Simulation summary

Crystal; Space group; Case; Functional; Remark; γ_surf [J/m2]
rhombohedral PtRh(10-10) surface; R-3m; 5.5 Å thick film; PBEsol; -; 2.41
Ga2AlP3; P3m1; (11-20) surface, 3.9 Å film; LDA; doubtful: it includes the strain energy of another functional's geometry; 0.86